DFT results

Formula; Symmetry; Theory; DOS within ~0.2 eV of EF [states/eV per atom]
ZrTi2NbN4; P4mm; PBE; 0.425